Calculated properties

solid Fe2(C4H8Se2)(CO)6 (C4H8Se2 has SMILES CC(C[Se-])C[Se-]), molecular crystal in the Pnma structure, primitive cell containing 4 formula units by rev-vdW-DF2 => mean Fe-C bond length 1.766 Å, mean Fe-Se bond length 2.391 Å, mean bridged Fe-Fe distance 2.538 Å, shortest intermolecular O-C contact 3.08 Å, shortest intermolecular O-H contact 2.62 Å, shortest intermolecular O-O contact 2.94 Å